DFT results

1. BiGaSn2 (I-42d): RPBE (remark: on (112)) double-layer capacitance (RPBE) 12.6 μF/cm², potential of zero charge (RPBE) -0.92 V
2. Ni15O16 (R-3m): RPBE (remark: on (10−14)) double-layer capacitance (RPBE) 12.2 μF/cm², potential of zero charge (RPBE) -0.24 V